At the PBEsol ΔSCF on HSE06 geometries level, an O atom (bonded to 3 Zr at 2.06 to 2.16 Å; 2.2 Å from the defect's centre; 5.6 Å into the amorphous Hf0.5Zr0.5O2 from the interface) at interstitial H (charge +1; 4.6 Å into the amorphous Hf0.5Zr0.5O2 from the interface) in a stack of amorphous Hf0.5Zr0.5O2 on an amorphous SiO2 substrate (remark: atoms' shifts narrowly missed their lab check; one small model of the interface) shows an O 1s binding energy shift relative to the average inside the defect-free amorphous Hf0.5Zr0.5O2 of -0.17 eV, an initial-state term of the O 1s XPS chemical shift, measured from the mean peak position within the amorphous Hf0.5Zr0.5O2 layer of the model without the defect of -0.07 eV and a core-hole relaxation contribution to the O 1s chemical shift vs. the defect-free a-Hf0.5Zr0.5O2 interior average of -0.10 eV.